DFT results

| Crystal | Space group | Method | Shear modulus [GPa] | Young's modulus [GPa] |
|---|---|---|---|---|
| Al4ZnAs4Se | R3m, No. 160 | r2SCAN | 42 | 105 |